Crystal & Case & Method & Remark & Bulk energy of the parent phase with respect to monoclinic P21/c bulk [meV per cation] \\
\hline
unsupported (111) nanosheet comprising 2 cationic layers of orthorhombic Pca21-HfO$_2$ & polar axis c, 1×2 cell, with 1 × (O²⁻ added on the positive face and O²⁻ taken off on the negative face) per 90 Å² cell, faces named by its polarization as cut & PBEsol on r2SCAN+rVV10 geometries & not checked against measurements & 60.0 \\
unsupported (011) nanosheet comprising 8 cationic layers of orthorhombic Pca21-Hf$_{0.5}$Zr$_{0.5}$O$_2$ & polar axis c, Hf and Zr in alternate planes, in-plane lattice relaxed, with areas as cut, bare, faces named by its polarization as cut & LDA on r2SCAN+rVV10 geometries & not checked against measurements & 43.3 \\
unsupported 4-cation-layer ZrO$_2$ (010) slab cleaved from the centrosymmetric orthorhombic Pbcn phase & indexed on a 5.0 × 5.6 × 5.2 Å cell, bare & HSE06 on r2SCAN+rVV10 geometries & not checked against measurements & 112.1 \\